spinel ZnRh2O4 (110)/cubic HfO2 (110) heterojunction / r2SCAN+rVV10 with HSE06 band edges / ΔE_v (ZnRh2O4 relative to HfO2) 1.92 eV / ΔE_c (ZnRh2O4 relative to HfO2) -0.575 eV
monazite NdPO4 (010)/orthorhombic P (010) heterojunction / r2SCAN+rVV10 with HSE06 band edges (remark: 4f levels left out) / ΔE_v (NdPO4 relative to P) -3.37 eV / ΔE_c (NdPO4 relative to P) 3.75 eV
cubic SrF2 (110)/cubic KCl (100) heterojunction / r2SCAN+rVV10 with HSE06 band edges / ΔE_v (SrF2 relative to KCl) -2.10 eV / ΔE_c (SrF2 relative to KCl) 0.373 eV
F-43m ZnTe(110) on C2/m As2Te3(001), fit 2 / r2SCAN+rVV10 with HSE06 band edges / ΔE_v (ZnTe relative to As2Te3) -0.551 eV / ΔE_c (ZnTe relative to As2Te3) 0.818 eV
cubic BaO (100)/orthorhombic Sr2Ge (001) heterojunction / r2SCAN+rVV10 with HSE06 band edges / ΔE_v (BaO relative to Sr2Ge) -3.01 eV / ΔE_c (BaO relative to Sr2Ge) -0.565 eV
cubic CaO (100)/cubic LaN (100) heterojunction / r2SCAN+rVV10 with HSE06 band edges / ΔE_v (CaO relative to LaN) -2.25 eV / ΔE_c (CaO relative to LaN) 2.42 eV
cubic ZnS (110)/fluorite CaF2 (110) heterojunction / r2SCAN+rVV10 with HSE06 band edges / ΔE_v (ZnS relative to CaF2) 3.96 eV / ΔE_c (ZnS relative to CaF2) -2.13 eV
P-31m SrSb2O6(11-20) on R-3m MgB9N(0001), fit 2 / r2SCAN+rVV10 with HSE06 band edges / ΔE_v (SrSb2O6 relative to MgB9N) -4.00 eV / ΔE_c (SrSb2O6 relative to MgB9N) -1.49 eV
tetragonal CuAlSe2 (110)/cubic CdTe (100) heterojunction, fit 2 / r2SCAN+rVV10 with HSE06 band edges / ΔE_v (CuAlSe2 relative to CdTe) -0.281 eV / ΔE_c (CuAlSe2 relative to CdTe) 0.737 eV
cubic AgBr (100)/tetragonal Ba2ZrO4 (001) heterojunction, fit 2 / r2SCAN+rVV10 with HSE06 band edges / ΔE_v (AgBr relative to Ba2ZrO4) 0.827 eV / ΔE_c (AgBr relative to Ba2ZrO4) -1.84 eV
fluorite CaF2 (110)/chalcopyrite CaGeN2 (110) heterojunction / r2SCAN+rVV10 with HSE06 band edges / ΔE_v (CaF2 relative to CaGeN2) -4.55 eV / ΔE_c (CaF2 relative to CaGeN2) 0.934 eV
cubic CdF2 (111)/tetragonal SnO2 (100) heterojunction / r2SCAN+rVV10 with HSE06 band edges / ΔE_v (CdF2 relative to SnO2) -1.70 eV / ΔE_c (CdF2 relative to SnO2) 0.667 eV
Fm-3m NaBr(100) on R-3m LiRhO2(10-14) / r2SCAN+rVV10 with HSE06 band edges / ΔE_v (NaBr relative to LiRhO2) -1.79 eV / ΔE_c (NaBr relative to LiRhO2) 0.170 eV
tetragonal MgF2 (100)/cubic KZnF3 (100) heterojunction / r2SCAN+rVV10 with HSE06 band edges / ΔE_v (MgF2 relative to KZnF3) -1.94 eV / ΔE_c (MgF2 relative to KZnF3) 1.31 eV
orthorhombic ZnSb (100)/cubic GaAs (100) heterojunction / r2SCAN+rVV10 with HSE06 band edges / ΔE_v (ZnSb relative to GaAs) 0.786 eV
orthorhombic perovskite NaMgF3 (010)/α-SeO2 (100) heterojunction / r2SCAN+rVV10 with HSE06 band edges / ΔE_v (NaMgF3 relative to SeO2) -0.597 eV / ΔE_c (NaMgF3 relative to SeO2) 3.99 eV
monoclinic BiVO4 (11-1)/scheelite CaWO4 (101) heterojunction, fit 2 / r2SCAN+rVV10 with HSE06 band edges / ΔE_v (BiVO4 relative to CaWO4) 1.14 eV / ΔE_c (BiVO4 relative to CaWO4) -1.30 eV
cubic SrF2 (110)/tetragonal BaTiO3 (110) heterojunction, fit 3 / r2SCAN+rVV10 with HSE06 band edges / ΔE_v (SrF2 relative to BaTiO3) -3.47 eV / ΔE_c (SrF2 relative to BaTiO3) 2.32 eV
cubic SrF2 (110)/orthorhombic SrV2O6 (001) heterojunction / r2SCAN+rVV10 with HSE06 band edges / ΔE_v (SrF2 relative to SrV2O6) -1.75 eV / ΔE_c (SrF2 relative to SrV2O6) 3.12 eV
tetragonal ZnF2 (100)/orthorhombic PtO2 (010) heterojunction, fit 3 / r2SCAN+rVV10 with HSE06 band edges / ΔE_v (ZnF2 relative to PtO2) -2.36 eV / ΔE_c (ZnF2 relative to PtO2) 1.68 eV
cubic CdF2 (110)/hexagonal ZnO (11-20) heterojunction, fit 3 / r2SCAN+rVV10 with HSE06 band edges / ΔE_v (CdF2 relative to ZnO) -2.18 eV / ΔE_c (CdF2 relative to ZnO) 0.524 eV
Fm-3m Li2S(111) on P4mm BaTiO3(100), fit 3 / r2SCAN+rVV10 with HSE06 band edges / ΔE_v (Li2S relative to BaTiO3) 1.40 eV / ΔE_c (Li2S relative to BaTiO3) 2.44 eV
cubic K2O (111)/cubic C (111) heterojunction / r2SCAN+rVV10 with HSE06 band edges / ΔE_v (K2O relative to C) 1.80 eV / ΔE_c (K2O relative to C) -0.286 eV
trigonal La2O2S (0001)/orthorhombic Au2O3 (010) heterojunction / r2SCAN+rVV10 with HSE06 band edges / ΔE_v (La2O2S relative to Au2O3) 0.318 eV / ΔE_c (La2O2S relative to Au2O3) 1.90 eV